rhombohedral In$_4$AlN$_2$As$_3$ (space group R3m, #160), (11$\bar{2}$0)-oriented surface, 7.8 Å film; hybrid DFT (HSE06); theoretical energy gap 1.02 eV
monoclinic Cs$_4$RhO$_4$ (space group C2/m, #12); AM05 (remark: doubtful); electron effective mass 3.25 m_e
NiAu2 (space group C2/m); DFT-PBEsol; bulk modulus B$_0$ 185 GPa
CoPS (space group Pmn21); mBEEF; hole effective mass (harmonic mean over directions) 0.386 m_e
Pt2SnSb3 (space group Pm); DFT (r2SCAN); mean density of states in a window of roughly ±0.4 eV centred on E$_F$ 0.264 states/eV per atom
rocksalt ScSe; r2SCAN-L; mean density of states in a window of roughly ±0.4 eV centred on E$_F$ 0.677 states/eV per atom
monoclinic Ga$_2$AlB$_2$As$_5$ (space group Cm, #8), (010)-oriented surface, 7.4 Å film; DFT (LDA); electron affinity χ 4.52 eV
monoclinic Y$_6$C$_2$PS$_3$ (space group C2/m, #12), (010)-oriented surface, 11.3 Å film; DFT-PBEsol; electron work function 2.42 eV
WMo2Ru5 (space group Fmm2), neutral W-on-Ru antisite (site 1 of 3), 32-atom cell; hybrid DFT (HSE06); mean density of states in a window of roughly ±0.4 eV centred on E$_F$ 0.698 states/eV per atom
trigonal ZrSnS$_2$Te$_2$ (space group P3m1, #156), In$_{Sn}$ (next to 6 S), 1 in 8; r2SCAN+D3(BJ); mean density of states in a window of roughly ±0.4 eV centred on E$_F$ 0.268 states/eV per atom
orthorhombic Cd$_3$Zn$_2$SeTe$_4$ (space group Imm2, #44), (010)-oriented surface, 8.8 Å film; WC; E$_{vac}$ − E$_{VBM}$ 5.16 eV
monoclinic In$_3$Al$_4$As$_4$Sb$_3$ (space group Cm, #8), Mg$_{Al}$ (site 4 of 4), 1 in 12; vdW-DF-cx (remark: doubtful: it includes the strain energy of another functional's geometry); substitution energy 0.25 eV
tetragonal BaMgRu$_2$O$_8$ (space group I$\bar{4}$, #82); MACE-MPA-0 (machine-learned potential); formation energy from the elements -1.53 eV/atom
tetragonal Zr$_2$MoGe$_2$ (space group P4/mbm, #127), (100)-oriented surface, 13.6 Å film; HISS+SOC; theoretical energy gap 0.00 eV
tetragonal HfZr$_4$N$_5$ (space group I4/mmm, #139), Nb$_{Zr}$ (site 2 of 2), 12.5% Nb; mBEEF; mean density of states in a window of roughly ±0.4 eV centred on E$_F$ 0.338 states/eV per atom
rhombohedral La$_3$Pd$_4$ (space group R$\bar{3}$, #148); rev-vdW-DF2; mean density of states in a window of roughly ±0.4 eV centred on E$_F$ 0.613 states/eV per atom